Calculations on AlCl7Se in #1 (at 6 gigapascals) with r2SCAN+D3(BJ) yield a lattice constant a of 5.840 Å, a lattice constant b of 7.610 Å, a lattice constant c of 8.965 Å, a density of 3.049 g/cm³, a mean distance to the nearest neighbour of 2.129 Å and a shortest distance from Se to its first shell of neighbours of 2.144 Å.